DFT results

Cd₄SSe₂Te (C2/m) by PBEsol → average distance from the Cd site to its 6 nearest neighbors 2.837 angstrom
Cd₅Zn₂O₇ (cadmium zinc oxide) (C2/m) by PBEsol → average distance from the Cd site to its 6 nearest neighbors 2.329 angstrom
Cd₃Se₂SnTe₂ (C2/m) by PBEsol → average distance from the Cd site to its 6 nearest neighbors 2.926 angstrom